Calculated properties

r2SCAN on HSE06 geometries predicts that Mg incorporated on the Ga sublattice adjacent to P incorporated on the N sublattice in wurtzite gallium mononitride (P6_3mc, No. 186) (charge 0, spin 1/2, about C3v symmetry, nucleus: Ga with 4 N at 1.94 to 1.95 Å, 4.6 Å from the atom with the most spin, mean of 6 alike) has a ⁶⁹Ga nuclear quadrupole coupling eQV_zz/h of 2.57 MHz and a N↑ − N↓ in the atom's Voronoi cell of 0.001 electrons.

r2SCAN on HSE06 geometries predicts that Li incorporated on the Ga sublattice adjacent to S incorporated on the O sublattice in β-gallium sesquioxide (C2/m, No. 12) (charge -1, spin 1/2, on the Ga site with 4 O at a mean 1.84 Å and the O site with 3 Ga at a mean 1.91 Å, about Cs symmetry, nucleus: Ga with 4 O at 1.79 to 1.88 Å, 3.36 Å from the atom with the most spin, mean of 2 alike) (remark: this charge is never the stable one) has a ⁶⁹Ga nuclear quadrupole coupling eQV_zz/h of 22.3 MHz and a N↑ − N↓ in the atom's Voronoi cell of -0.001 electrons.